Simulation summary

ordered Na0.5Li1.5Se in P-4m2 by rMGGAC -> hole mass (harmonic mean over directions) 0.825 m_e
Na2BaO2 in P-3m1 by DFT (PBEsol) -> shear modulus (Hill average) 35.73 GPa, Young's modulus (Hill average) 89.72 GPa, elastic constant C11 106.8 GPa, elastic constant C12 36.56 GPa, elastic constant C13 42.05 GPa